Simulation summary

compound; case; functional; remark; log10 of the uptake rate ratio, NiAl(110) versus SiOCH, 250 °C; log10 of the uptake rate ratio, NiAl(110) versus SiOCH, 350 °C
bare NiAl(110) versus methylated amorphous SiO2 (a model of SiOCH), with 2.8 Si-CH3 and 1.4 OH per nm²; initial uptake of bis(ethylcyclopentadienyl)ruthenium with no inhibitor, precursor at 10 Pa; transition-state theory on optB88-vdW//r2SCAN+rVV10 (no better than guessing on published processes); "r2SCAN+rVV10 missed its lab check on sticking probabilities; first steps on ideal surfaces, not a film's selectivity; one patch of a glass that a learned potential made; the slab may have a lower form; this approach missed its lab check on selectivity; uptake on NiAl(110) may be too high; uptake on SiOCH may be too high"; 11.5; 9.0